Task: estimate the DFT (PBEsol) result for Si3As4 (P-43m) (-4.5% uniaxial strain along [111]).
Answer: volume 20.7 Å³/atom

Task: estimate the DFT-LDA result for Ti2TaS6 (C2/m).
Answer: calculated band gap 0.00 eV